formula, space group, system, functional, result, expt.
CsAlS2, R-3m, -, DFT (r2SCAN), formation energy -1.27 eV/atom, -
Sc2Cr2CSi2, C2/m, +3% uniaxial strain along [001], DFT (r2SCAN), longest distance from Cr to its first shell of neighbours 1.880 Å; mean transverse strain -0.885 %, -
HgZrSc4, "P4/mmm, tetragonal", -, PET-OMat-S (machine-learned potential), shear modulus (Hill average) 26.10 GPa; Young's modulus (Hill average) 68.77 GPa; elastic constant C11 97.87 GPa; elastic constant C12 31.65 GPa; elastic constant C13 56.43 GPa; elastic constant C33 80.70 GPa, -
Al2Se3, Pna21, -1.6% uniaxial strain along [100], TPSSh, computed smallest direct gap 1.935 eV, "unstrained Al2Se3 (defect wurtzite, P63mc): band gap = 3.1 eV (300 K)"
Ni4Ta3, "I4/mmm, tetragonal", -, MACE-MPA-0 (machine-learned potential), volume 14.0 Å³/atom, -
AgLaSrSe3, "C2/m, monoclinic", -0.75% equibiaxial strain in (010), DFT (r2SCAN), volume 27.9 Å³/atom, -
Zr5Sb4, P63/mcm, -, DFT (r2SCAN), volume 22.3 Å³/atom, -
C10Br8N2, "P2_1/c, monoclinic", at a pressure of 2 GPa, r2SCAN+D3(BJ), lowest optical phonon at the zone centre (negative if imaginary) 24.00 cm⁻¹, -